compound; case; theory; remark; activation barrier relative to the adsorbed reactant [eV]
the reaction RuOF4* → RuOF3* + F* on Ru(0001) precovered with 9.8 O per nm²; 1.02 nm² cell; RPBE//rev-vdW-DF2; "the layer rearranges into a higher form than its reference, and a lower one may exist; the barrier may be too high, as the path starts above the reactants' lowest state; the path may rise further; only an estimate, as no saddle converged"; 0.72